DFT results

When a neutral Ti interstitial in trigonal Ti$_3$Ta$_3$Al$_2$C$_4$ in P$\bar{3}$m1, No. 164 (48-atom supercell) is calculated with DFT (PBEsol), the mean density of states in a window of roughly ±0.4 eV centred on E$_F$ is 0.356 states/eV per atom.
We ran DFT (PBEsol) on a (0 1 0)-oriented surface of monoclinic Cu$_2$PdSn in P2$_1$/m, No. 11 (film thickness 4.4 Å) and found that its mean density of states in a window of roughly ±0.2 eV centred on E$_F$ is 0.526 states/eV per atom.